Computed values

When IrPd2Ga8 (C2/m) is calculated with r2SCAN, the unscreened plasma energy of free electrons is 4.90 eV, the least unscreened plasma energy over polarisations is 4.01 eV, the lowest plasmon is 15.10 eV, the plasmonic quality −ε1/ε2 at 633 nm is 0.27, the sunlight absorbed by an opaque piece is 36 % and the daylight through a 10 nm film is 22 %.
We ran r2SCAN on DyCuPb (P63mc) and found that its unscreened plasma energy of free electrons is 2.03 eV, its least unscreened plasma energy over polarisations is 1.38 eV, its lowest plasmon is 13.38 eV, its sunlight absorbed by an opaque piece is 48 %, its daylight through a 10 nm film is 16 % and its width of hyperbolic range is 0.00 eV.
We ran r2SCAN on CaLaAl2 (Amm2) and found that its unscreened plasma energy of free electrons is 2.43 eV, its least unscreened plasma energy over polarisations is 2.00 eV, its lowest plasmon is 11.49 eV, its plasmonic quality −ε1/ε2 at 633 nm is 0.04, its sunlight absorbed by an opaque piece is 46 % and its daylight through a 10 nm film is 27 %.
When Y3IrPd2Al3 (P-62m) is calculated with r2SCAN, the unscreened plasma energy of free electrons is 3.43 eV, the least unscreened plasma energy over polarisations is 2.78 eV, the lowest plasmon is 13.79 eV, the plasmonic quality −ε1/ε2 at 633 nm is 0.09, the sunlight absorbed by an opaque piece is 42 % and the daylight through a 10 nm film is 34 %.
When BaPdAgGe2 (I-4m2) is calculated with r2SCAN, the unscreened plasma energy of free electrons is 4.88 eV, the least unscreened plasma energy over polarisations is 4.37 eV, the lowest plasmon is 11.59 eV, the plasmonic quality −ε1/ε2 at 633 nm is 0.16, the sunlight absorbed by an opaque piece is 46 % and the daylight through a 10 nm film is 44 %.
We ran r2SCAN on La3Rh2PtSn3 (P-62m) and found that its unscreened plasma energy of free electrons is 2.88 eV, its least unscreened plasma energy over polarisations is 2.44 eV, its lowest plasmon is 13.40 eV, its sunlight absorbed by an opaque piece is 49 %, its daylight through a 10 nm film is 21 % and its width of hyperbolic range is 0.00 eV.
We ran r2SCAN on CaLaNiPd (Amm2) and found that its unscreened plasma energy of free electrons is 3.76 eV, its least unscreened plasma energy over polarisations is 3.34 eV, its lowest plasmon is 10.23 eV, its sunlight absorbed by an opaque piece is 45 %, its daylight through a 10 nm film is 27 % and its width of hyperbolic range is 0.00 eV.
When Y2NiSn (P21/m) is calculated with r2SCAN, the unscreened plasma energy of free electrons is 2.39 eV, the least unscreened plasma energy over polarisations is 1.28 eV, the lowest plasmon is 13.63 eV, the plasmonic quality −ε1/ε2 at 633 nm is 0.05, the sunlight absorbed by an opaque piece is 47 % and the daylight through a 10 nm film is 30 %.
When Ba2Pd3AgGa4 (P-4m2) is calculated with r2SCAN, the unscreened plasma energy of free electrons is 4.25 eV, the least unscreened plasma energy over polarisations is 3.10 eV, the lowest plasmon is 11.02 eV, the plasmonic quality −ε1/ε2 at 633 nm is 0.76, the sunlight absorbed by an opaque piece is 31 % and the daylight through a 10 nm film is 35 %.
We ran r2SCAN on ordered Hf0.5Zr1.5Se3 (C2/m) and found that its unscreened plasma energy of free electrons is 3.75 eV, its least unscreened plasma energy over polarisations is 2.77 eV, its lowest plasmon is 19.36 eV, its sunlight absorbed by an opaque piece is 55 %, its daylight through a 10 nm film is 64 % and its width of hyperbolic range is 0.18 eV.
When Sc2MgZn8 (Immm) is calculated with r2SCAN, the unscreened plasma energy of free electrons is 4.13 eV, the least unscreened plasma energy over polarisations is 3.31 eV, the lowest plasmon is 13.12 eV, the plasmonic quality −ε1/ε2 at 633 nm is 0.44, the sunlight absorbed by an opaque piece is 34 % and the daylight through a 10 nm film is 20 %.
We ran r2SCAN on Mg3RhAg2In3 (P-62m) and found that its unscreened plasma energy of free electrons is 5.16 eV, its least unscreened plasma energy over polarisations is 4.26 eV, its lowest plasmon is 11.25 eV, its plasmonic quality −ε1/ε2 at 633 nm is 0.35, its sunlight absorbed by an opaque piece is 32 % and its daylight through a 10 nm film is 21 %.
When LaIrIn4 (Pmma) is calculated with r2SCAN, the unscreened plasma energy of free electrons is 1.78 eV, the least unscreened plasma energy over polarisations is 1.71 eV, the lowest plasmon is 12.45 eV, the sunlight absorbed by an opaque piece is 42 %, the daylight through a 10 nm film is 16 % and the width of hyperbolic range is 0.00 eV.
We ran r2SCAN on MnPdZn2 (Fm-3m) and found that its unscreened plasma energy of free electrons is 7.13 eV, its lowest plasmon is 13.16 eV, its plasmonic quality −ε1/ε2 at 633 nm is 0.98, its sunlight absorbed by an opaque piece is 35 %, its daylight through a 10 nm film is 50 % and its mean interband ε2 from 800 to 2500 nm is 7.4.
We ran r2SCAN on Pd8Sn2Bi (C2/m) and found that its unscreened plasma energy of free electrons is 5.03 eV, its least unscreened plasma energy over polarisations is 4.59 eV, its plasmonic quality −ε1/ε2 at 633 nm is 0.33, its sunlight absorbed by an opaque piece is 36 %, its daylight through a 10 nm film is 30 % and its width of hyperbolic range is 0.00 eV.
We ran r2SCAN on MgAg2Al (P4/mmm) and found that its unscreened plasma energy of free electrons is 7.30 eV, its least unscreened plasma energy over polarisations is 6.69 eV, its lowest plasmon is 10.47 eV, its plasmonic quality −ε1/ε2 at 633 nm is 0.30, its sunlight absorbed by an opaque piece is 28 % and its daylight through a 10 nm film is 14 %.